| formula | space group | theory | remark | result |
|---|---|---|---|---|
| Sr2HfSnO6 | I4/m | GGA-PBEsol | - | electron effective mass 0.38 m0 |
| ordered Zn0.5Cd0.5Te | P-4m2 | GGA-PBE | doubtful | total (electronic + ionic) dielectric constant 13.0 |